Calculated properties

Within ωB97M-V//ωB97X-D3(BJ), the gas-phase dissociative ionization e⁻ + Ru(EtCp)(CO)2 → Ru(EtCp)(CO) + CO⁺ + 2 e⁻ (remark: not checked against measurements) is found to have a thermochemical threshold at 0 K of 16.33 eV.
Within CCSD(T)//ωB97X-D3(BJ), the gas-phase dissociative ionization e⁻ + MoCl2(OH) → MoCl2⁺ + OH + 2 e⁻ (remark: not checked against measurements) is found to have a thermochemical threshold at 0 K of 12.92 eV.
Within ωB97M-V//ωB97X-D3(BJ), the gas-phase dissociative ionization e⁻ + Ir(O)H → IrH + O⁺ + 2 e⁻ (remark: not checked against measurements) is found to have a thermochemical threshold at 0 K of 18.27 eV.
Within B2GP-PLYP-D3(BJ)//ωB97X-D3(BJ), the electron-induced heterolytic dissociation Ga(SiCl3)Cl2 → GaCl2⁻ + SiCl3⁺ in the gas phase (remark: not checked against measurements) is found to have a thermochemical threshold at 0 K of 7.69 eV.
Within B2GP-PLYP-D3(BJ)//ωB97X-D3(BJ), gas-phase dissociative attachment (e + GaH(NH2) → NH2⁻ + GaH) (remark: not checked against measurements) is found to have a thermochemical threshold at 0 K of 1.57 eV.
the gas-phase dissociative ionization e⁻ + AsHMe2 → AsHMe + CH3⁺ + 2 e⁻ was studied in r2SCAN-D4//ωB97X-D3(BJ) (remark: not checked against measurements), where its thermochemical threshold at 0 K equals 12.63 eV.
Within B2GP-PLYP-D3(BJ)//ωB97X-D3(BJ), the gas-phase reaction e + CF3CHO → HCO⁺ + CF3 + 2e (parent molecule: trifluoroacetaldehyde) (remark: this method's mean absolute error is over its lab check's limit) is found to have a thermochemical threshold at 0 K of 11.57 eV.
Within B2GP-PLYP-D3(BJ)//ωB97X-D3(BJ), the gas-phase DEA reaction CoOBr + e⁻ → CoBr + O⁻ (remark: not checked against measurements; spin-contaminated; an electronic state is unsure) is found to have a thermochemical threshold at 0 K of 3.46 eV.
Within B2GP-PLYP-D3(BJ)//ωB97X-D3(BJ), the reaction SnCl3(NH2)(g) + e⁻ → SnCl2(NH2)⁺(g) + Cl(g) + 2e⁻ (remark: not checked against measurements) is found to have a thermochemical threshold at 0 K of 11.54 eV.
the gas-phase dissociative ionization e⁻ + HfF(NMe2)3 → Hf(NMe2)3⁺ + F + 2 e⁻ was studied in r2SCAN-D4//ωB97X-D3(BJ) (remark: not checked against measurements), where its thermochemical threshold at 0 K equals 12.29 eV.
dissociative electron ionisation of an isolated SiHFCl2 molecule giving neutral SiHCl2, F⁺ and 2 outgoing electrons was studied in PBE0-D3(BJ)//ωB97X-D3(BJ) (remark: not checked against measurements), where its thermochemical threshold at 0 K equals 23.80 eV.
the gas-phase reaction e + Co(OH)2 → OH⁺ + Co(OH) + 2e was studied in ωB97M-V//ωB97X-D3(BJ) (remark: not checked against measurements; spin-contaminated), where its thermochemical threshold at 0 K equals 17.23 eV.
Within CCSD(T)//ωB97X-D3(BJ), the gas-phase DEA reaction NbOCl3 + e⁻ → NbCl3 + O⁻ (remark: not checked against measurements; some of this molecule's thresholds have a large triples correction) is found to have a thermochemical threshold at 0 K of 6.27 eV.
the electron-attachment-induced fragmentation of vapor-phase GeF4 into GeF3⁻ and neutral F was studied in CCSD(T)//ωB97X-D3(BJ) (remark: not checked against measurements), where its thermochemical threshold at 0 K equals 1.66 eV.
Within PBE0-D3(BJ)//ωB97X-D3(BJ), the gas-phase dissociative electron attachment e⁻ + BeI2 → BeI⁻ + I (remark: not checked against measurements) is found to have a thermochemical threshold at 0 K of 2.66 eV.
the gas-phase dissociative electron attachment e⁻ + HfEt(NMe2)2 → Hf(NMe2)2 + C2H5⁻ was studied in r2SCAN-D4//ωB97X-D3(BJ) (remark: not checked against measurements), where its thermochemical threshold at 0 K equals 3.35 eV.